Simulation summary

Compound & System & Functional & Remark & log10 of the equilibrium fractional coverage by the intact molecule at 400 °C, ignoring reactions \\
\hline
methylated amorphous SiO2 with 2.8 Si-CH3/nm² and 1.4 OH/nm² (model of SiOCH) & MoO2Cl2 adsorbed on a full inhibitor layer of (dimethylamino)trimethylsilane (bound by SiMe3(NMe2) + H* → SiC3H9* + C2H7N; 0.7 per nm²), 1.45 nm² surface unit cell, gas-phase pressure of 10 Pa & transition-state theory on ωB97M-V//r2SCAN+rVV10 & not checked against measurements; one patch of a glass that a learned potential made; the slab may have a lower form; with estimated vibrations & -9.7 \\